Calculated properties

Crystal; Space group; System; Theory; Remark; Result
monoclinic ZrO2; P2_1/c; substitutional Li impurity at the Zr site, charge -2, spin 1/2, about C1 symmetry, nucleus: O with 3 Zr at 2.03 to 2.18 Å, 2.85 Å from the atom with the most spin; hybrid DFT (HSE06); this charge is never the stable one; "¹⁷O principal hyperfine coupling constant (smallest in magnitude) -0.03 MHz; ¹⁷O principal hyperfine coupling constant (middle by magnitude) -0.39 MHz; ¹⁷O HFC principal value Aii (greatest in magnitude) -16.7 MHz; core-polarisation term of the isotropic ¹⁷O HFCC 4.52 MHz"
AlAs (F-43m) at a substitutional S doping level of 3.4×10²⁰ cm⁻³ (As-site dopant fraction x = 1.56%); -; periodic charge-neutral doping, pristine r2SCAN lattice constants, SOC not included; HSE06 on r²SCAN geometries; not checked against measurements; "band velocity at the Fermi surface normalized to the undoped band's (corrected for the dopant array's band folding) 1.01; unfolded spectral weight at the Fermi level 96 %; S-derived fraction of the band at the Fermi level EF 2.3 %; band weight on replaced host atom (undoped, at FS) 0.6 %"